DFT results

* orthorhombic ordered Cd0.2Hg0.4Zn0.4Se(100) surface (Imm2), slab thickness = 4.2 Å: HSE06 surface energy 0.19 J/m2
* tetragonal ZrNi2Si2(100) surface (I4/mmm), slab thickness = 5.6 Å: PBEsol density of states within about 0.2 eV of the Fermi level 0.815 states/eV per atom
* In2TeSe (P-3m1): HSE06+D3 mean electron mass 0.12 m_e
* rhombohedral Pd2NiAu (R-3m): PBEsol density of states within about 0.2 eV of the Fermi level 1.232 states/eV per atom, mean Fermi velocity 2.790 10⁵ m/s, spin polarisation near the Fermi level -68.73 %, shear modulus (Hill average) 59.23 GPa, Young's modulus (Hill average) 161.4 GPa, elastic constant C11 288.8 GPa
* CuAl2-type Ta2Ni, Mg_Ta, 1/16 substitution: optPBE-vdW density of states within about 0.4 eV of the Fermi level 0.929 states/eV per atom
* Sr2CuCrO3S (P4/nmm): r2SCAN+rVV10 net moment 0.38 μB/atom
* tetragonal Ti8Zn(110) surface (I4/mmm), slab thickness = 12.2 Å: r²SCAN mean distance to the nearest neighbour 2.777 Å, distance between the film's outermost nuclei 10.10 Å, shortest distance between two atoms 2.732 Å
* HfSiC2 (P-4m2): MN12-SX calculated widest gap near the Fermi level 0.617 eV, calculated gap between filled and empty levels 0.617 eV
* tetragonal Ba3Mg2Zn(110) surface (P4/mmm), slab thickness = 11.6 Å: vdW-DF2 work function 2.90 eV
* Pt3Al (P4/mbm), Bi replacing Al, 1 in 8: PBEsol substitution energy 2.88 eV
* monoclinic Sr2UCu2S5(010) surface (C2/m), slab thickness = 3.9 Å: PBEsol ionization energy 3.56 eV
* rhombohedral Pd2Sn4Sb(10-11) surface (R-3m), slab thickness = 7.7 Å: r²SCAN mean distance to the nearest neighbour 2.768 Å, distance between the film's outermost nuclei 6.753 Å, shortest distance between two atoms 2.692 Å
* rhombohedral Y8CP3S4 (R-3m): r²SCAN lattice constant a 7.831 Å, lattice constant c 19.30 Å
* rhombohedral Nb6C3N (R3), C_N (q = 0), 40-atom simulation cell: r²SCAN density of states within about 0.4 eV of the Fermi level 0.425 states/eV per atom
* tetragonal Cu3AsSe4 (I-42m), Cd_As, 1/4 substitution: PBEsol density of states within about 0.4 eV of the Fermi level 0.476 states/eV per atom
* hexagonal Ti4InGeC2(11-20) surface (P-6m2), slab thickness = 4.6 Å: HISS calculated band gap 0.00 eV